Simulation summary

[B3LYP-D4/C-PCM with no outer waters] uncharged aqueous species [MnO3(OH)], tetrahedral coordination, spin singlet: highest harmonic wavenumber = 3662 cm-1